At the PBEsol level, cubic Li1 Ru1 Si1 Ta1 in #216 shows a K0 of 201 GPa. At the PBEsol level, Si substituting for Al in Au8Ag3Al2 in Cmmm (1 in 4) shows a DOS near EF (about ±0.4 eV) of 0.312 states/eV per atom. At the HISS level, the (100) surface of Mg2HgZn2Te5 in Imm2 (8.9 Å film) (remark: doubtful: it includes the strain energy of another functional's geometry) shows an E_surf of 0.29 J/m2. At the LDA level, a neutral Ag vacancy (2-fold site) in Ag3VF8 in C222 (36-atom cell, from the pure elements) (remark: doubtful: it includes the strain energy of another functional's geometry) shows an E_f of 0.53 eV.